DFT results

We ran r2SCAN on Ba2Cu3VS6 in C2/c and found that its Ba-site Vzz is -8.00 ×10²¹ V/m², its η of the EFG at Ba is 0.27, its unsigned quadrupole coupling constant (QCC) of Ba is 45.6 MHz, its highest-frequency Ba NQR line is 23.1 MHz, its V-site Vzz is -1.93 ×10²¹ V/m² and its η of the EFG at V is 0.18.